First-principles data

* In5 Mg4 Pd2 (No. 10): r²SCAN optical dielectric constant (real part, 633 nm) -28, imaginary relative permittivity (2nk) at 633 nm 19
* C2 Sc1 Ti1 (No. 194): r²SCAN interband imaginary permittivity ε″ at 3 eV 7.1, interband imaginary permittivity ε″ at 5 eV 9.1